Calculations on Ti3CN2 in No. 164 with LDA (remark: doubtful: it includes the strain energy of another functional's geometry) yield a ΔH_f of -1.76 eV/atom.

With PET-OMat-S (machine-learned potential), we obtain for SrPtAs in P63/mmc a ΔH_f of -1.00 eV/atom.

With MACE-MPA-0 (machine-learned potential), we obtain for CdMg2O3 in R3 a ΔH_f of -2.20 eV/atom.

Calculations on ordered Mg0.5Zn0.5O in No. 123 with PBE yield a ΔH_f of -1.99 eV/atom.

With rev-vdW-DF2, we obtain for Sb4SSe3Te2 in No. 8 a ΔH_f of -0.24 eV/atom.

With PBEsol, we obtain for KLaTi2O6 in No. 121 a ΔH_f of -3.13 eV/atom.

Calculations on PdNiGeSi in Pmn21 with PBEsol yield a ΔH_f of -0.48 eV/atom.

Calculations on RbAgF3 in I4/mcm with PET-MAD-S 1.6 (machine-learned potential) (remark: doubtful) yield a ΔH_f of -2.09 eV/atom.

Calculations on VTiSi4 in No. 12 with PBE (remark: doubtful: it includes the strain energy of another functional's geometry) yield a ΔH_f of -0.41 eV/atom.

With PET-OMat-S (machine-learned potential), we obtain for Nb2WMo3 in Cmm2 a ΔH_f of -0.03 eV/atom.

With MACE-MPA-0 (machine-learned potential), we obtain for BaH2GeO4 in No. 122 a ΔH_f of -1.98 eV/atom.

Calculations on ordered CaTe0.75Se0.25 in No. 221 with LDA yield a ΔH_f of -1.81 eV/atom.

Calculations on Sr3P4 in No. 43 with PET-MAD-S 1.6+D3(BJ) (machine-learned potential) yield a ΔH_f of -1.17 eV/atom.

With PBE, we obtain for a two-dimensional (2D) nanosheet of TiSnSe4 a ΔH_f of -0.67 eV/atom.

With PBE, we obtain for Ti2C in R-3m a ΔH_f of -0.69 eV/atom.

With PET-OMat-S (machine-learned potential), we obtain for In3Al2GaN6 in No. 157 a ΔH_f of -0.45 eV/atom.

Calculations on GdScSi2 in Amm2 with r²SCAN (remark: doubtful: it includes the strain energy of another functional's geometry) yield a ΔH_f of -0.82 eV/atom.

Calculations on WSSe in No. 156 with PET-OMat-S+D3(BJ) (machine-learned potential) yield a ΔH_f of -0.75 eV/atom.

Calculations on Cu2In2SSe3 in No. 5 with PBE yield a ΔH_f of -0.46 eV/atom.

With PET-OMAD-S (machine-learned potential), we obtain for GeSi2C2Sn in No. 8 a ΔH_f of 0.29 eV/atom.

Calculations on α-quartz silica in No. 154 with WC (remark: doubtful: it includes the strain energy of another functional's geometry) yield a ΔH_f of -2.85 eV/atom. Experiment gives SiO2 (P3221) a formation enthalpy of -910.6 kJ/mol, or -3.1461 eV/atom (low-quartz, 298 K).

Calculations on a two-dimensional (2D) nanosheet of Ta2Mo2Se5S3 with r²SCAN (remark: doubtful: it includes the strain energy of another functional's geometry) yield a ΔH_f of -0.90 eV/atom.

With r²SCAN+rVV10, we obtain for Sr2PdPt3 in R-3m (remark: doubtful: it includes the strain energy of another functional's geometry) a ΔH_f of -0.87 eV/atom.

Calculations on In2AlP3 in P-3m1 with PBEsol (remark: doubtful: it includes the strain energy of another functional's geometry) yield a ΔH_f of -0.13 eV/atom.